First-principles data

gaseous Te(OiPr)2⁻, doublet, anion of: diisopropoxotellurium; ωB97X-D3(BJ); Hirshfeld atomic charge of Te -0.03 e; Hirshfeld charge on each isopropoxo ligand -0.48 e; Hirshfeld spin population on the Te atom 0.76; Hirshfeld spin population on each isopropoxo ligand 0.12